DFT results

hexagonal NaHfS$_2$ (space group P6$_3$/mmc) | r2SCAN | plasma frequency along a 1.56 eV | plasma frequency along b 1.56 eV | plasma frequency along c 0.99 eV
rhombohedral HgBSe (space group R-3m) | r2SCAN+rVV10 | plasma frequency along a 1.75 eV | plasma frequency along b 1.75 eV | plasma frequency along c 0.57 eV | highest plasma frequency of any direction 1.75 eV
cubic CuTe$_3$ (space group Im-3m) | r2SCAN+rVV10 | plasma frequency along a 6.94 eV | plasma frequency along b 6.94 eV | plasma frequency along c 6.94 eV | highest plasma frequency of any direction 6.94 eV
orthorhombic Ac$_2$Po$_3$S$_2$ (space group Cmcm) | r2SCAN | plasma frequency along a 7.42 eV | plasma frequency along b 0.24 eV | plasma frequency along c 7.50 eV